formula  space group  case  functional  remark  density of states within about 0.4 eV of the Fermi level [states/eV per atom]
ordered Sn0.6Si0.4  Cm  neutral Si-site vacancy (site 2 of 4), periodic cell with 30 atoms  LDA  -  0.237
Ca2Pt7CuP3  I-4m2  neutral P vacancy (5-fold site), 26-atom cell  r2SCAN+SOC  doubtful: the cell's symmetry or starting geometry may have kept it from a lower structure  0.508
Ti2TaAl3  Cmmm  neutral Ti vacancy, 36-atom cell  r2SCAN+D3(BJ)  -  0.660
calcium niobium nickel arsenide (Ca2NbNi3As4)  C222  -  HSE06  -  0.351